r2SCAN ΔSCF gives C_O-La_Zr in m-zirconia (charge +3, on the O site with 3 Zr at 2.05 to 2.16 Å, atom: Zr with 6 O at 2.09 to 2.22 Å and 1 C at 2.47 Å, 2.3 Å from the defect) (remark: such values missed their lab check, which had only other elements) a ΔE_B(Zr 3d) relative to the perfect crystal of 0.52 eV, an initial-state Zr 3d binding-energy shift with respect to the pristine crystal of 0.60 eV and a final-state contribution to the Zr 3d core-level shift relative to the perfect crystal of -0.08 eV.
r2SCAN ΔSCF on HSE06 geometries gives a Zr atom (bonded to 6 O at 1.94 to 2.64 Å; 4.2 Å from the defect's centre; 4.7 Å into the amorphous Hf0.5Zr0.5O2 from the SiO2/Hf0.5Zr0.5O2 interface nearest the channel's upper face) at interstitial H (charge +1; 1.4 Å into the amorphous Hf0.5Zr0.5O2 from the SiO2/Hf0.5Zr0.5O2 interface nearest the channel's lower face) in a stack of Hf0.5Zr0.5O2/SiO2 on Si(001) (remark: atoms' shifts narrowly missed their lab check; one small model of the interface; a final state kept from drawing electrons into an empty level) a Zr 3d XPS peak shift toward higher binding energy from the average position inside the amorphous Hf₀.₅Zr₀.₅O₂ before the defect is introduced of -0.04 eV.
PBEsol ΔSCF on HSE06 geometries predicts that a Zr atom (bonded to 6 O at 2.04 to 2.16 Å; 2.4 Å from the defect's centre; 2.8 Å into the amorphous ZrO2 from the interface) at an O vacancy (charge +2; 1.9 Å into the amorphous ZrO2 from the interface) in a stack of amorphous Al₂O₃ with an amorphous ZrO₂ overlayer (remark: atoms' shifts narrowly missed their lab check; one small model of the interface; includes a wider rearrangement of the stack; atoms move off their sites; the defect has rebonded away from its first site) has a Zr 3d XPS peak shift toward higher binding energy from the average position inside the amorphous ZrO₂ before the defect is introduced of 0.52 eV, an initial-state Zr 3d CLS vs. the mean line of the defect-free a-ZrO₂ interior of 0.46 eV and a ΔBE(Zr 3d), final-state component, w.r.t. avg. BE inside defect-free a-ZrO₂ of 0.06 eV.
PBEsol ΔSCF on r2SCAN geometries predicts that In_Ga-Zr_Ga in β-gallium oxide (charge +1, on the Ga site with 6 O at 1.94 to 2.07 Å, atom: Zr with 6 O at 2.02 to 2.19 Å, part of the defect) (remark: such values missed their lab check, which had only other elements) has a Zr 3d binding energy minus that of zirconium substituting for gallium in charge state +1 of 0.00 eV.
HSE06 ΔSCF on r2SCAN geometries gives F_O-V_O in zircon-type ZrSiO₄ (charge +3, atom: Zr with 7 O at 2.10 to 2.29 Å and 1 F at 2.22 Å, 2.2 Å from the defect) (remark: such values missed their lab check, which had only other elements) a ΔE_B(Zr 3d) relative to the perfect crystal of 0.90 eV.
HSE06 ΔSCF gives a Zr atom (bonded to 5 O at 2.01 to 2.33 Å and 1 Hf at 3.63 Å; 1.9 Å from the defect's centre; 3.7 Å into the amorphous Hf0.5Zr0.5O2 from the interface) at an O vacancy (charge 0; 2.7 Å into the amorphous Hf0.5Zr0.5O2 from the interface) in a stack of amorphous SiO₂ with an amorphous Hf₀.₅Zr₀.₅O₂ overlayer (remark: atoms' shifts narrowly missed their lab check; one small model of the interface) a XPS binding-energy shift of Zr 3d from the same atom's defect-free value of -1.30 eV.
PBEsol ΔSCF on r2SCAN geometries gives a Zr atom (bonded to 6 O at 2.07 to 2.19 Å and 1 F at 2.10 Å; bonded to the added F; 2.9 Å into the orthorhombic Hf0.5Zr0.5O2 from the electrode's outer plane that the polarization points towards) at interstitial F (2.5 Å into the orthorhombic Hf0.5Zr0.5O2 from the electrode's outer plane that the polarization points towards) in a stack of slab of orthorhombic Hf₀.₅Zr₀.₅O₂ between the (001) faces of two tungsten electrodes, with a further 6.0 O atoms per square nanometre (remark: atoms' shifts narrowly missed their lab check; one small model of the interface; the stack has a lower, rebuilt form; includes a wider rearrangement of the stack; without the defect, a final state screened by an electron from the metal, up to 1 eV under the poorly screened one; a final state screened by an electron from the metal, up to 1 eV under the poorly screened one) a XPS binding-energy shift of Zr 3d from the same atom's defect-free value of -0.01 eV, an initial-state term of ΔE_B(Zr 3d) relative to the same atom in the defect-free model of -0.19 eV and a final-state contribution to the Zr 3d core-level shift relative to the same atom without the defect of 0.18 eV.
r2SCAN ΔSCF predicts that Sn_Hf-Zr_Hf in monoclinic hafnium oxide (charge -2, atom: Zr with 7 O at 1.98 to 2.28 Å, part of the defect) (remark: such values missed their lab check, which had only other elements; less sure, as charge may have moved towards the hole) has a Zr 3d binding energy minus that of zirconium substituting for hafnium in charge state 0 of -0.94 eV and a final-state contribution to the Zr 3d core-level shift relative to Zr on the Hf site in charge state 0 of -0.36 eV.